First-principles data

- β-Si3N4(10-10) with surface densities of 4.5 nm⁻² for NH2 and 4.5 nm⁻² for NH, band of the rock of NH2 bonded to Si (6 modes per cell) at the reacting site before the step N-H* + HfCl4 → N-HfCl3* + HCl, cell area 1.3 nm²: r2SCAN+rVV10 (remark: not checked against measurements) IR intensity per cell with the field normal to the surface 4.4 km/mol
- α-cristobalite SiO2(101) with a single-silanol density of 4.9 nm⁻², band of the symmetric C-H stretch of CH3 bonded to N (2 modes per cell) at the reacting site after the step O-SiMe3* + Sn(NMe2)4 → O-Sn(NMe2)3* + SiMe3(NMe2) (earlier: SiMe3(NMe2) binds at O-H and loses NMe2 as HNMe2), cell area 1.6 nm²: PBEsol (remark: not checked against measurements; the product may have lower forms) IR intensity per cell with the field normal to the surface 33 km/mol
- hydroxylated monoclinic HfO2(-111), with 2.3 terminal OH and 2.3 bridging OH per nm², band of the bend of SiH bonded to Hf and two O (mixed with the antisymmetric Hf-O stretch of O bonded to three Hf and Si; wag of H bonded to Hf and Si; one mode per cell) at the reacting site after the step O-H* + SiH3(NSi2H6) → O-SiH3* + disilazane, 1.3 nm² cell: PBEsol (remark: not checked against measurements; the product may have lower forms; less sure, as it couples to atoms that were held) IR intensity per cell with the field normal to the surface 0.2 km/mol
- bare Mo(110), band of the rock of CH3 bonded to Al (the lower in wavenumber of 2 such; one mode per cell) at the reacting site after the step AlMe3 → AlMe2* + Me*, 1.1 nm² cell: PBEsol (remark: not checked against measurements; the product may have lower forms) IR intensity per cell with the field normal to the surface 0.3 km/mol
- hydroxylated α-Al2O3(0001) with a bridging OH density of 15.3 nm⁻², band of the twist of CH2 bonded to C and Ru (mixed with the rock of CH3 bonded to C; rock of CH2 bonded to C and Ru; one mode per cell) at the reacting site after the step Ru(dmbd)(CO)3 → Ru(dmbd)(CO)2* + CO (dmbd = 2,3-dimethylbutadiene), cell area 1.4 nm²: PBEsol (remark: not checked against measurements; the product may have lower forms) IR intensity per cell with the field normal to the surface 7.2 km/mol
- Si(110) surface with all other sites capped by H, band of the twist of SiH2 bonded to Cl and Ge (one mode per cell) at the reacting site after the step SiH2Cl2(g) → SiH2Cl* + Cl* (at two bonded surface atoms (bare Si and bare Ge)), cell area 1.3 nm²: r2SCAN+rVV10 (remark: not checked against measurements; the product may have lower forms) IR intensity per cell with the field normal to the surface 1.7 km/mol
- otherwise clean Si0.25Ge0.75(001)-2×1, band of the bend of SiH bonded to two Ge and Si (the lower in wavenumber of 2 such; one mode per cell) at the reacting site before the step H* + H* → H2(g) (at neighbouring atoms of two dimers in one row (Si-H and Si-H)), cell area 2.5 nm²: PBEsol (remark: not checked against measurements) IR intensity per cell with the field normal to the surface 0.0 km/mol
- InGaZnO4 (amorphous, surface OH: 6.9 nm⁻²), band of the symmetric W-O stretch of O bonded to Ga and W (mixed with the Ga-O stretch of O bonded to Ga and W; one mode per cell) at the reacting site after the step O-H* + O-WF5* → (O)2WF4* + HF (earlier: WF6 binds at O-H and loses F as HF), cell area 1.2 nm²: PBEsol (remark: not checked against measurements; one small patch, and a learned potential made the glass; the product may have lower forms) IR intensity per cell with the field normal to the surface 43 km/mol
- AlN(10-10), with one OH on each top Al and one H on each top N, band of the symmetric C-H stretch of CH3 bonded to N (5 modes per cell) at the reacting site after the step O-H* + Hf(NMe2)4 → O-Hf(NMe2)3* + HNMe2, 0.9 nm² cell: r2SCAN+rVV10 (remark: not checked against measurements; noisy force constants; the product may have lower forms) IR intensity per cell with the field normal to the surface 94 km/mol
- bare Co(0001), band of the Co-C stretch of CH bonded to two C and Co (mixed with the motion of the slab's own bonds; one mode per cell) at the reacting site after the step aniline → NHPh* + H* (aniline dissociates at a bond to H), 0.8 nm² cell: rev-vdW-DF2 (remark: not checked against measurements; the product may have lower forms) IR intensity per cell with the field normal to the surface 0.3 km/mol
- Ir(111) with no preadsorbed species, band of the umbrella of CH3 bonded to Ir (one mode per cell) at the reacting site before the step Me* + H* → CH4 (earlier: CH4 dissociates at a bond to H), cell area 1.0 nm²: r2SCAN+rVV10 (remark: not checked against measurements) IR intensity per cell with the field normal to the surface 0.0 km/mol
- Ru(0001) with no preadsorbed species, band of the symmetric Ru-C stretch of CH2 bonded to three Ru (one mode per cell) at the reacting site after the step Me* → CH2* + H* (earlier: Me is adsorbed alone), cell area 1.0 nm²: PBEsol (remark: not checked against measurements; the product may have lower forms) IR intensity per cell with the field normal to the surface 0.0 km/mol
- Ni(111) with no preadsorbed species, band of the symmetric Ni-Cl stretch of Cl bonded to three Ni (mixed with the motion of the slab's own bonds; one mode per cell) at the reacting site after the step MoO2Cl2 → MoO2Cl* + Cl*, cell area 0.8 nm²: PBEsol (remark: not checked against measurements; the product may have lower forms) IR intensity per cell with the field normal to the surface 0.6 km/mol
- Rh(111) with no preadsorbed species, band of the antisymmetric Rh-C stretch of C bonded to O and three Rh (mixed with the skeletal bend at C bonded to O and three Rh; one mode per cell) at the reacting site after the step Ni(CO)4 → Ni(CO)3* + CO*, cell area 1.0 nm²: rev-vdW-DF2 (remark: not checked against measurements; the product may have lower forms) IR intensity per cell with the field normal to the surface 0.0 km/mol